{"formula": "methylated a-SiO₂ representing SiOCH, with surface densities of 2.8 nm⁻² for Si-CH₃ and 1.4 nm⁻² for OH", "case": "reaction O-H* + Ru(cymene)(chd) → O-Ru(cymene)(chd·H)* (Ru(cymene)(chd) = (1,3-cyclohexadiene)(p-cymene)ruthenium) at a full inhibitor layer of acetic acid (bound by AcOH + OH* → C2H3O2* + H2O; 0.7 per nm²), 10 Pa gas pressure, 1.45 nm² cell", "xc": "transition-state theory on optB88-vdW//r²SCAN+rVV10", "remark": "not checked against measurements; from a constrained structure, not a true saddle; one patch of a glass that a learned potential made; the slab may have a lower form; with estimated vibrations", "Arrhenius activation energy of the reaction from the adsorbed state (250 °C) [eV]": 1.83, "log10 of the rate constant of the reaction from the adsorbed state in s⁻¹ (250 °C)": -5.8, "log10 of the reverse rate constant in s⁻¹ (250 °C)": 0.2, "log10 of the forward rate per site in s⁻¹, ignoring the reverse reaction (250 °C)": -11.5}
{"formula": "perovskite SrTiO₃/LaAlO₃ (111) superlattice", "case": "alternating 2 and 2 cation layers, stress-free, space group P1, pseudocubic axes with a ≤ b ≤ c", "xc": "LDA", "remark": "not checked against measurements; functionals give different space groups; omits the quantum motion that keeps real SrTiO3 non-polar", "mean polar displacement of Ti along a [Å]": 0.030, "mean polar displacement of Ti along b [Å]": 0.032, "mean polar displacement of Ti along c [Å]": 0.028}
{"formula": "amorphous In-Ga-Zn oxide (In:Ga:Zn = 4:1:1)", "case": "O atom (bonded to 3 In at 2.06 to 2.13 Å), defect-free, quenched sample 1", "xc": "LAK on r²SCAN geometries", "remark": "such values missed their lab check; a learned potential made the glass", "quadrupole coupling C_Q of ¹⁷O [MHz]": 3.73}
{"formula": "β-Si3N4(0001) with 6.0 NH2 and 6.0 NH per nm²", "case": "I atom (in HfI3; bonded to Hf; accepting an H bond from N; one of 3 alike) of the adsorbed product of the step N-H* + HfI4 → N-HfI3* + HI, coverage 0.67 per nm²", "xc": "HSE06 ΔSCF on r²SCAN+rVV10 geometries", "remark": "its lab check passed, but had no case like this; the product may have lower forms", "core-level I 3d5/2 binding energy (from the vacuum level of the adsorbate-free surface, calibrated to one measured line) [eV]": 622.42}
{"formula": "wurtzite GaN", "sg": "P63mc", "case": "Ti on Ga's site, net spin 0 μB at charge +1 and 1 μB at charge 0", "xc": "r²SCAN", "remark": "one charge would lose its carrier to a band; such values missed their lab check", "relaxation energy (charge +1, from the geometry of charge 0) [eV]": 0.62, "Huang Rhys factor (charge +1, from the geometry of charge 0)": 9.6, "effective phonon energy (charge +1, along the +1/0 configuration coordinate) [meV]": 60, "effective phonon energy (charge 0, along the +1/0 configuration coordinate) [meV]": 53, "emission width at 0 K (hole capture at charge 0) [eV]": 0.48}
{"formula": "Si₄O₅N₂ in non-crystalline form", "case": "reaction Si-N + HF → Si-F + H-N of one molecule with one Si-N bond, on average for 3 bonds taken as representative", "xc": "rev-vdW-DF2 on r²SCAN+rVV10 geometries", "remark": "the same calculation in r2SCAN+rVV10 missed its lab check on reaction energies; a learned potential made the glass; at some sites the attacked bond doesn't fully break", "reaction energy (from the free gas and the empty glass, negative if favourable) [eV]": 0.22}
{"formula": "Si-O bond breaking by H₂PO₄⁻(aq) in SiO₂ modeled as a Si(OSiH₃)F₂-OSiH₃ cluster", "case": "extra explicit waters: 3, etchant: 1 M, mechanism: associative", "xc": "r²SCAN-D4/SMD//B3LYP-D4", "remark": "this method missed its lab check", "Gibbs energy of the reactant complex relative to the separated reactants (25 °C) [kJ/mol]": 21.9, "Gibbs energy of the first intermediate relative to the separated reactants (adduct, 25 °C) [kJ/mol]": -0.7, "Gibbs energy of the second transition state relative to the separated reactants (Si-O forms, 25 °C) [kJ/mol]": 29.7, "Gibbs energy of the second intermediate relative to the separated reactants (adduct, 25 °C) [kJ/mol]": 13.6, "Gibbs energy of the third intermediate relative to the separated reactants (adduct, 25 °C) [kJ/mol]": 30.4, "Gibbs energy of the fourth intermediate relative to the separated reactants (adduct, 25 °C) [kJ/mol]": 28.4}
{"formula": "single K atom on freestanding pristine monolayer MoTe₂ in the 1H phase", "xc": "RPBE on r²SCAN+rVV10 geometries", "remark": "the same calculation in r2SCAN+rVV10 missed its lab check", "binding energy (at its deepest site, against the free atom, positive if bound) [eV]": 0.82, "energy relative to the free atom (at the transition state for passing through) [eV]": 4.77}
{"formula": "fluorine transfer from adsorbed Al(N(CH₃)₂)F to the Al-terminated RuAl(100) surface leaving adsorbed Al(N(CH₃)₂)", "xc": "harmonic transition-state theory on RPBE//rev-vdW-DF2", "log10 of the forward rate constant in s⁻¹ (200 °C)": 5.9, "log10 of the forward rate constant in s⁻¹ (300 °C)": 7.2, "log10 of the forward rate constant in s⁻¹ (400 °C)": 8.1, "log10 of the backward rate constant in s⁻¹ (300 °C, per site at unit coverages)": 7.8}
{"formula": "aqueous-phase acidic hydrolysis of the silicon–nitrogen bond by H₃O⁺ in silicon nitride modeled as the Si(NH₂)₂(OH)-N(SiH₃)₂ cluster", "case": "extra explicit waters: 3, etchant: 1 M, mechanism: associative", "xc": "DLPNO-CCSD(T)/CBS//B3LYP-D4 plus ωB97M-V/SMD solvation", "remark": "this method missed its lab check", "Gibbs energy of the reactant complex relative to the separated reactants (25 °C) [kJ/mol]": -11.5, "Gibbs energy of the first transition state relative to the separated reactants (Si-O forms, 25 °C) [kJ/mol]": 8.5, "Gibbs energy of the first intermediate relative to the separated reactants (adduct, 25 °C) [kJ/mol]": -8.4, "Gibbs energy of the second transition state relative to the separated reactants (3 H transfers, 25 °C) [kJ/mol]": 21.1, "Gibbs energy of the second intermediate relative to the separated reactants (adduct, 25 °C) [kJ/mol]": -65.2, "Gibbs energy of the third transition state relative to the separated reactants (Si-O forms, 25 °C) [kJ/mol]": -25.4}
{"formula": "ZrO₂, tetragonal, S.G. P42/nmc, N on 3.12% of anion sites, compensating O vacancies on 1.56% of O sites", "case": "Zr₃₂O₆₁N₂ supercell, zero stress", "xc": "LDA", "remark": "not checked against measurements", "shortest edge of the pseudocubic cell [Å]": 5.033, "middle edge of the pseudocubic cell [Å]": 5.037, "longest edge of the pseudocubic cell [Å]": 5.096}
{"formula": "bare Ru(0001) versus methylated amorphous SiO₂ (SiOCH model) with 2.8 Si-CH₃ per nm² and 1.4 OH per nm²", "case": "initial uptake of tricarbonyl(1,3-cyclohexadiene)ruthenium after the inhibitor acetic acid (100 Pa; a layer with a one-molecule gap in each cell wherever it stays, which leaves SiOCH with none), precursor partial pressure 10 Pa", "xc": "transition-state theory on optB88-vdW//r²SCAN+rVV10 (no better than guessing on published processes)", "remark": "r2SCAN+rVV10 missed its lab check on sticking probabilities; first steps on ideal surfaces, not a film's selectivity; one patch of a glass that a learned potential made; the limits are for a further step that takes 1 s or no time; the slab may have a lower form; this approach missed its lab check on selectivity; uptake on Ru(0001) is rough", "lower limit of log10 of the uptake rate on Ru(0001) over that on SiOCH (150 °C)": -10.6, "lower limit of log10 of the uptake rate on Ru(0001) over that on SiOCH (250 °C)": -8.8, "lower limit of log10 of the uptake rate on Ru(0001) over that on SiOCH (350 °C)": -7.6, "upper limit of log10 of the uptake rate on Ru(0001) over that on SiOCH (150 °C)": -9.0, "upper limit of log10 of the uptake rate on Ru(0001) over that on SiOCH (250 °C)": -6.9, "upper limit of log10 of the uptake rate on Ru(0001) over that on SiOCH (350 °C)": -6.2}